Calculated properties

We ran PBE0-D3(BJ)/SMD//B3LYP-D4 on H$_3$PO$_4$-facilitated water attack on cluster-modeled SiGe (SiH$_2$(GeH$_3$)-GeH$_3$) with Si-Ge bond rupture in an aqueous medium (3 additional explicit water molecules, 1 M etchant, direct pathway without adduct formation) (remark: this method missed its lab check) and found that its free energy of the pre-reaction complex with respect to the isolated reactants at 25 °C is 25.8 kJ mol⁻¹, its TS1 Gibbs energy minus the sum of the isolated reactant Gibbs energies (Si-O formation, Si-Ge scission, T = 25 °C) is 134.4 kJ mol⁻¹, its free energy at 25 °C of the second activated complex (3 hydrogen transfers) relative to the sum of the individual reactant free energies is 127.0 kJ mol⁻¹ and its Gibbs free energy of the product complex relative to the separated reactants at 25 °C is -5.7 kJ mol⁻¹. We ran PBE0-D3(BJ)/SMD//B3LYP-D4 on neutral Ge–Sn bond hydrolysis in Ge(OH)$_3$–SnH$_3$ (GeSn cluster model) in water (3 additional explicit water molecules, pure water, associative mechanism) (remark: this method missed its lab check) and found that its free energy of the pre-reaction complex with respect to the isolated reactants at 25 °C is 12.6 kJ mol⁻¹, its free-energy difference at 25 °C (first intermediate, an adduct, minus separated reactants) is 87.2 kJ mol⁻¹, its ΔG$_{TS2}$ relative to the free reactants (Ge-Sn breaking, T = 25 °C) is 119.9 kJ mol⁻¹, its Gibbs free energy change at 25 °C from the separated reactants to the second intermediate, with the bond broken and a new group bonded to the central atom is 111.0 kJ mol⁻¹, its Gibbs free energy change at 25 °C from the isolated reactants to the third transition state (transfer of hydrogen) is 126.8 kJ mol⁻¹ and its Gibbs free energy of the product complex relative to the separated reactants at 25 °C is 39.0 kJ mol⁻¹.